Ta3NbRe2 [P4/mmm, tetragonal]; SevenNet-0 (machine-learned potential); B0 234 GPa
NaGaPbO4 [I-4]; MACE-MPA-0 (machine-learned potential); B0 44 GPa
SrPdGa [P-6m2, hexagonal]; PBEsol; B0 57 GPa
Rh2PdZn3 [P4/mmm]; MACE-MPA-0 (machine-learned potential); B0 149 GPa